Computed values

r2SCAN gives IrNa$_4$O$_5$ in #2 a mean Bader basin volume (Na) of 7.9 Å³, a mean Bader basin volume (Ir) of 11.0 Å³ and a mean Bader basin volume (O) of 15.0 Å³. r2SCAN gives Hf$_6$N in #163 a mean Bader basin volume (Hf) of 20.9 Å³ and a mean Bader basin volume (N) of 11.6 Å³. r2SCAN+rVV10 predicts that Co2NbTe3 in P21/m has a mean Bader basin volume (Co) of 12.9 Å³, a mean Bader basin volume (Nb) of 14.5 Å³ and a mean Bader basin volume (Te) of 32.6 Å³. r2SCAN gives Ag$_2$Cu$_2$La$_3$ in #12 a mean Bader basin volume (La) of 25.5 Å³, a mean Bader basin volume (Cu) of 20.3 Å³ and a mean Bader basin volume (Ag) of 30.5 Å³. r2SCAN gives CdPd$_2$Yb$_2$ in #127 a mean Bader basin volume (Yb) of 16.4 Å³, a mean Bader basin volume (Pd) of 25.0 Å³ and a mean Bader basin volume (Cd) of 25.7 Å³. r2SCAN+rVV10 gives ordered La$_3$GeSe$_{0.5}$S$_{1.5}$ in #12 a mean Bader basin volume (La) of 23.3 Å³, a mean Bader basin volume (Ge) of 35.2 Å³, a mean Bader basin volume (Se) of 32.9 Å³ and a mean Bader basin volume (S) of 29.8 Å³. r2SCAN gives Bi$_2$AuPd$_2$ in #127 a mean Bader basin volume (Pd) of 18.1 Å³, a mean Bader basin volume (Au) of 23.5 Å³ and a mean Bader basin volume (Bi) of 22.8 Å³. r2SCAN+rVV10 gives CrMn$_4$Te$_8$ in #12 a mean Bader basin volume (Mn) of 12.8 Å³, a mean Bader basin volume (Cr) of 12.2 Å³ and a mean Bader basin volume (Te) of 33.7 Å³. r2SCAN+rVV10 predicts that In$_2$Rb$_2$As$_3$ in #12 has a mean Bader basin volume (Rb) of 28.3 Å³, a mean Bader basin volume (In) of 24.4 Å³ and a mean Bader basin volume (As) of 37.1 Å³. r2SCAN+rVV10 gives ordered Rb$_{0.5}$K$_{0.5}$BBr$_4$ in #148 a mean Bader basin volume (Rb) of 28.4 Å³, a mean Bader basin volume (K) of 22.9 Å³, a mean Bader basin volume (B) of 4.4 Å³ and a mean Bader basin volume (Br) of 37.9 Å³. r2SCAN gives Ga$_2$Ni$_5$Mg in #139 a mean Bader basin volume (Mg) of 4.9 Å³, a mean Bader basin volume (Ni) of 13.2 Å³ and a mean Bader basin volume (Ga) of 11.8 Å³. r2SCAN predicts that CaAgIn6 in Cmmm has a mean Bader basin volume (Ca) of 14.7 Å³, a mean Bader basin volume (Ag) of 24.0 Å³ and a mean Bader basin volume (In) of 27.2 Å³. r2SCAN gives CsLaSe$_2$O$_6$ in #15 a mean Bader basin volume (Cs) of 34.7 Å³, a mean Bader basin volume (La) of 18.6 Å³, a mean Bader basin volume (Se) of 16.1 Å³ and a mean Bader basin volume (O) of 16.8 Å³. r2SCAN+rVV10 gives C$_6$H$_{18}$I$_6$N$_2$Pb in #14 a mean Bader basin volume (N) of 13.2 Å³, a mean Bader basin volume (H) of 5.6 Å³, a mean Bader basin volume (Pb) of 26.6 Å³, a mean Bader basin volume (C) of 8.8 Å³ and a mean Bader basin volume (I) of 51.5 Å³. r2SCAN predicts that Ag2ZrSe2S in C2/m has a mean Bader basin volume (Ag) of 21.1 Å³, a mean Bader basin volume (Zr) of 13.5 Å³, a mean Bader basin volume (Se) of 28.5 Å³ and a mean Bader basin volume (S) of 28.3 Å³. r2SCAN predicts that InAg$_2$Mg in #225 has a mean Bader basin volume (Mg) of 6.3 Å³, a mean Bader basin volume (Ag) of 23.6 Å³ and a mean Bader basin volume (In) of 21.4 Å³.